Simulation summary

O on N's site in a stack of amorphous Ta2O5 between TiN(001) electrodes, in the electrode's outer plane at interface 1, at a site bonded to 1 Ta + 5 Ti, 8.6×10¹³ per cm² by LAK (remark: one site in one model) -> Bader charge of the O atom -1.46 e
interstitial O in a heterostructure of monoclinic ZrO₂(010) between TiN(001) electrodes, in the electrode, 4.1 Å from interface 1, 9.2×10¹³ cm⁻² by HSE06 (remark: one site in one model; the defect moves or rebonds away from this site; only metastable here) -> Bader charge of the O atom -1.47 e